DFT results

InGaZnO₄ in a low-density amorphous state at 5.53 g/cm³, Ga atom (bonded to 4 O at 1.82 to 1.90 Å), defect-free, quenched sample 8
functional: r²SCAN with semicore states
remark: such values missed their lab check; a learned potential made the glass
C_Q (e²qQ/h) of ⁷¹Ga: 23.1 MHz